Calculated properties

With r2SCAN, we obtain for the (111) surface of Pd3Pb in Pm-3m a surface energy of 1.12 J/m².
Calculations on the (110) face of NdMn3V4O12 in No. 204 with r2SCAN yield a surface energy of 1.41 J/m².